When Li3Zn [P4/mmm] is calculated with DFT (PBEsol), the volume per atom is 16.8 A^3/atom.
We ran PET-MAD-S 1.6 (machine-learned potential) on Cd4HgSSe4 [R3m] (ε_biax = -0.8% in the (0001) plane) (remark: without LO-TO splitting) and found that its highest-frequency Γ mode without LO–TO splitting is 273 cm^-1.
When CaRu2O6 [P-31m] is calculated with PBEsol+DMFT, the highest long-lived on-site d-electron moment in the paramagnetic (PM) phase is 0.879 μB and the largest instantaneous d-shell magnetic moment is 1.891 μB.
We ran MACE-MPA-0 (machine-learned potential) on ZrGaAl2 [I4/mmm] (remark: without LO-TO splitting) and found that its highest-frequency Γ mode without LO–TO splitting is 280 cm^-1.
We ran DFT (PBEsol) on Mn2FeAl3 [P4/mmm] and found that its minimum optical phonon frequency ω_min at the Γ point (imaginary modes negative) is 167.8 cm^-1.
When MgAgInGa [Cm] is calculated with OFR2, the N(E) within ~0.2 eV of EF is 0.265 states/eV per atom and the average electron speed at the Fermi level is 10.03 10⁵ m/s.
As measured, unstrained YMn2Si2 (I4/mmm) has an ordered moment of 2.4 μB (for Mn). When YMn2Si2 [I4/mmm] (lattice parameters set to ScMn2Si2 values) is calculated with DFT (r2SCAN), the N(E) within ~0.2 eV of EF is 0.509 states/eV per atom, the spin polarization around the Fermi energy is -27.30 % and the largest local magnetic moment (spin contribution) is 2.286 μB.
When Hf2Mn3Ir [R-3m] is calculated with SevenNet-0 (machine-learned potential) (remark: not the ground state; doubtful: it relaxed to a cell whose proportions differ from the given one's by over 8%), the minimum optical phonon frequency ω_min at the Γ point (imaginary modes negative) is 74.54 cm^-1.
When KCl2 [I4/mmm] is calculated with DFT (PBEsol) (remark: without LO-TO splitting), the highest-frequency Γ mode without LO–TO splitting is 373 cm^-1.
When Ti3NbNi2 [Fmm2] is calculated with DFT (r2SCAN) (remark: without LO-TO splitting), the highest-frequency Γ mode without LO–TO splitting is 309 cm^-1.
When 4H-tin disulfide (under +2.25% shear between [1-100] and [11-20]) is calculated with PET-OMat-S+D3(BJ) (machine-learned potential), the minimum optical phonon frequency ω_min at the Γ point (imaginary modes negative) is 26.65 cm^-1.
We ran DFT (r2SCAN) on Ga3AlAs2Sb2 [P3m1] (remark: without LO-TO splitting) and found that its highest-frequency Γ mode without LO–TO splitting is 354 cm^-1.
When CsRbCaH4 [I4mm] (under +3% shear between [100] and [001]) is calculated with DFT (r2SCAN) (remark: without LO-TO splitting), the highest-frequency Γ mode without LO–TO splitting is 1095 cm^-1.
We ran rev-vdW-DF2 on AlSbSiS [P3m1] and found that its formation energy from the elements is -0.39 eV per atom.
We ran DFT (r2SCAN) on GaAl2N3 [I4/mmm] (ε_biax = +0.8% in the (001) plane) and found that its volume per atom is 8.7 A^3/atom.
We ran DFT (r2SCAN) on zinc-blende cupric oxide (+2.4% strain along [110], no Poisson relaxation) and found that its N(E) within ~0.2 eV of EF is 1.184 states/eV per atom, its average electron speed at the Fermi level is 2.786 10⁵ m/s, its ΔE vs. the undeformed cell is 3.931 meV atom⁻¹ and its uniaxial tensile stress (negative in compression) is 4.675 GPa.
We ran DFT (PBEsol) on strontium yttrium niobate [C2/m] and found that its electron effective mass is 0.78 m_0.
We ran DFT (r2SCAN) on Pt2AuCu2 [C2/m] and found that its volume per atom is 14.4 A^3/atom.
When Cu4Sn [I4/m] (ε_biax = -1.6% in the (001) plane) is calculated with optB88-vdW, the computed Eg is 0.00 eV.
We ran PET-OMAD-S (machine-learned potential) on Ba2TlSbO6 [I4/m] (at a pressure of 12 GPa) and found that its minimum optical phonon frequency ω_min at the Γ point (imaginary modes negative) is 67.42 cm^-1.
When Sc2InAl3N6 [P3m1] is calculated with N12, the electron effective mass is 0.52 m_0.
When Cs3SO4H [P-43m] is calculated with hybrid DFT (HSE06), the minimum optical phonon frequency ω_min at the Γ point (imaginary modes negative) is 19.83 cm^-1.
When Cs2Ag2ZrS3Se [P1] is calculated with DFT (r2SCAN), the minimum optical phonon frequency ω_min at the Γ point (imaginary modes negative) is 27.81 cm^-1, the average ε∞ is 4.445 and the orientationally averaged refractive index in the long-wavelength limit is 2.108.
We ran PBEsol+D3(BJ) on In3AlAs2SbP [Cm] and found that its formation energy from the elements is -0.12 eV per atom.